DFT results

Task: estimate the r2SCAN+U result for Rb2Np3RuO12 [P-1].
Answer: net magnetic moment μ 0.17 μB/atom

Q: What does r2SCAN+rVV10 give for Sr5Al2Bi6 [Pbam]?
A: The V/N is 34.4 Å^3/atom.